ωB97M-V//ωB97X-D3(BJ) run on gas-phase dissociation YH(OiPr)2⁺ (rearranged) → YH(OiPr)⁺ + OiPr (remark: not checked against measurements) finished: dissociation energy D_0 = 3.45 eV
HSE06 (partly with r2SCAN force constants) + T-matrix and Boltzmann transport run on diamond-cubic Ge (space group Fd-3m), Ta on Ge's site, charge +1, Ta relaxed off the site, like an interstitial beside a vacancy, no free-carrier scattering, 1e20 defects/cm³ (remark: the same calculation in r2SCAN missed its lab check on dopants that give free carriers; from a small supercell, whose images affect the defect strongly) finished: defect contribution to the mean phonon scattering rate at 0.5 THz = 0.088 ns⁻¹, defect contribution to the mean phonon scattering rate at 1 THz = 1.7 ns⁻¹, defect contribution to the mean phonon scattering rate at 1.5 THz = 18 ns⁻¹, defect contribution to the mean phonon scattering rate at 2 THz = 88 ns⁻¹, defect contribution to the mean phonon scattering rate at 3 THz = 150 ns⁻¹, defect contribution to the mean phonon scattering rate at 4 THz = 160 ns⁻¹
HSE06+D3(BJ)//r2SCAN+rVV10 run on a 4-atom Co cluster on bare monoclinic ZrO2(-111), lowest form found, unreacted with the surface (remark: the same calculation in r2SCAN+rVV10 missed its lab check) finished: Eb = (E_slab + n E_atom − E_cluster/slab)/n = 2.33 eV, ΔE of fission into supported clusters of size 2 and 2 = 0.78 eV
PBEsol ΔSCF on r2SCAN+rVV10 geometries run on hydroxylated m-HfO2(-111) with 2.3 terminal OH, 2.3 bridging OH and 2.3 H2O per nm², O atom (bonded to C, and to Hf of the surface) of intact adsorbed Mo(CO)6, coverage 0.76 × 10¹⁴ cm⁻² (remark: not checked against measurements) finished: shift in O 1s binding energy from O bonded to C in gaseous hexacarbonylmolybdenum = -0.56 eV
RPBE run on diffusion of the interstitial H along the coincidence interface of NiAl(110) with Ta-terminated WC-type TaN(0001), 13:20 heterointerface supercell, azimuthal angle 16.1°, misfit strain of 1.5% and -0.6% accommodated in TaN (remark: the same calculation in r2SCAN missed its lab check; an idealized interface) finished: point-defect segregation energy from bulk NiAl (negative if exothermic) = -0.83 eV
harmonic transition-state theory on optB88-vdW//rev-vdW-DF2 run on the reaction Mo((CH3)3CN)2Cl2* → Mo((CH3)3CN)Cl2* + (CH3)3CN* on Mo(110) precovered with 24.0 B per nm², 1.75 nm² cell (remark: the same calculation in rev-vdW-DF2 missed its lab check on clean surfaces' barriers; the barrier may be far too high, as the path may not begin at the reactant's lowest pose; the search may have missed a lower arrangement of the layer; may be too fast, as any rise to the separated fragments isn't counted) finished: common logarithm of the reaction probability per molecule striking the surface from the gas at 300 °C = 0.0
LAK on r2SCAN geometries run on non-crystalline In-Ga oxide of metal composition In:Ga = 2:1, In atom (bonded to 4 O and 1 H; to 6 O without the defect; 2.01 Å from the defect) at an O vacancy with one H 4.4 Å away (charge +1; as H on metal; the missing O was bonded to 1 In and 2 Ga; the metals nearest to the vacant site are Ga at 2.1 Å, Ga at 2.5 Å, In at 2.7 Å, In at 3.1 Å and Ga at 3.2 Å) (remark: such values missed their lab check, which had only other elements; a learned potential made the glass; the sign means little, as η is near 1) finished: ¹¹⁵In NQCC (C_Q) = 265 MHz
r2SCAN with HSE06 band edges run on ordered Ga0.875Al0.125As (space group F-43m, #216), point defect Hf_Ga, ordered alloy, 24g Wyckoff site, 4-fold As coordination, average bond length 2.46 Å (remark: this method missed its lab check on levels) finished: no-phonon line energy for hole trapping by the defect in charge state 0 = 1.29 eV, Franck-Condon shift dFC for capture of a hole by a center of charge 0 = 0.07 eV, PL band width W(300 K) for hole capture by the 0 state = 0.14 eV